Sr<sub>3</sub>Ti<sub>2</sub>VO<sub>9</sub> (100) in C2/m, #12 (a half-occupied layer of O termination above SrTi) was studied in r²SCAN+U, where its specific surface energy equals 1.2 J m⁻². The Al-Si pair (AlGe–SiGe) in alpha-quartz GeO<sub>2</sub> in P3<sub>1</sub>21, #152 was studied in HSE06, where its M<sub>tot</sub> (q = +1) equals 2 μB, its M<sub>tot</sub> (q = 0) equals 1 μB and its M<sub>tot</sub> (q = -1) equals 0 μB. Within r²SCAN+rVV10 with HSE06 band edges, a Mo dopant on a vanadium site (Mo<sub>V</sub>) in V<sub>2</sub>O<sub>5</sub> in Pnma, #62 (multiplicity 4, Wyckoff letter c, fractional position 0.37, 0.25, 0.02) is found to have an E(1+/0) - E<sub>VBM</sub> of 2.65 eV and an E<sub>CBM</sub> - E(1+/0) of 0.91 eV. An As dopant on a Te site (AsTe) in TeO<sub>3</sub> in R-3c, #167 was studied in HSE06, where its E(0/1−) - E<sub>VBM</sub> equals 1.05 eV and its E<sub>CBM</sub> - E(0/1−) equals 1.88 eV. Within r²SCAN+rVV10, a dilute Al impurity in Td-TaIrTe<sub>4</sub> (remark: it replaces Ta; with a chemical potential of -1.34 eV for the replaced atom) is found to have an enthalpy of dissolution of the solute from its elemental form of -0.45 eV. A K dopant on a Ba site (KBa) in Ba<sub>2</sub>P<sub>2</sub>TeO<sub>9</sub> in P-1, #2 (lattice site 2i, frac. coords [0.37, 0.81, 0.42]) was studied in HSE06 (remark: further charges may be stable), where its E(0/1−) - E<sub>VBM</sub> equals 0.63 eV and its E<sub>CBM</sub> - E(0/1−) equals 4.53 eV. Within r²SCAN+rVV10 with HSE06 band edges, Ir on W's site in 2H-WSe2 in P63/mmc (remark: further charges may be stable) is found to have a N<sub>unpaired</sub> (q = +1) of 0.00, a N<sub>unpaired</sub> (q = 0) of 1 and a N<sub>unpaired</sub> (q = -1) of 0.00. The (20-1) surface of Pd5S2 in C2/c (ending in S over Pd) was studied in r²SCAN, where its Δz of surface S (positive away from the slab center) equals 0.04 Å.